Simulation summary

Within the study of a defect (r2SCAN, against HSE06's band edges), Sn on the S site in tetragonal GeSiS$_{4}$ (I$\bar{4}$, no. 82) is found to have a defect formation enthalpy at mid-gap E$_{F}$ under the growth conditions most favourable to the defect of 2.16 eV.